Computed values

| Crystal | Case | Theory | Remark | Result |
|---|---|---|---|---|
| bare TiN(100) surface | reaction MoCl5 → MoCl4* + Cl* at a full inhibitor layer of 1,2-ethanedithiol (bound by ethanedithiol → C2H5S2* + ½ H2; 3.4 per nm²), slab cell with a surface area of 1.78 nm² | optB88-vdW//r2SCAN+rVV10 | not checked against measurements; other bonds change too; the inhibitors move aside, over an unknown barrier; the reference layer relaxed to a lower form | reaction energy (from the separated reactants to the adsorbed products) -2.52 eV |
| amorphous HfO2 surface bearing 6.7 OH groups per nm² | reaction Hf(NEtMe)4 → Hf(NEtMe)3* + NEtMe* (Hf(NEtMe)4 = tetrakis(ethylmethylamido)hafnium), slab cell with a surface area of 1.19 nm² | HSE06-D3(BJ)//r2SCAN+rVV10 | not checked against measurements; one patch of a glass that a learned potential made | reaction energy (from the separated reactants to the adsorbed products) -1.05 eV |
| Mo(110), with half a layer of O in threefold hollows (2×1) | reaction MoO2Cl2 → MoOCl2* + O*, 1.12 nm² cell | optB88-vdW//r2SCAN+rVV10 | not checked against measurements | reaction energy (from the separated reactants to the adsorbed products) -2.28 eV |
| alpha-cristobalite SiO2(101) with 4.9 surface hydroxyls per nm² present as single silanols | reaction O-H* + RuCp2 → O-Ru(C5H5)* + CpH (RuCp2 = bis(cyclopentadienyl)ruthenium), slab cell with a surface area of 1.63 nm² | HSE06-D3(BJ)//r2SCAN+rVV10 | not checked against measurements | reaction energy (from the separated reactants to the adsorbed products) 0.58 eV; reaction energy (from the separated reactants to the separated products) 2.22 eV; desorption energy of the gaseous product 1.64 eV |